When Sn on S's site in 2H-MoS2 [P63/mmc] is calculated with r²SCAN+rVV10, the nearest-neighbour Sn–S distance, charge state +1 is 2.99 angstrom and the magnitude of the Sn displacement from its lattice site for defect charge +1 is 0.76 angstrom.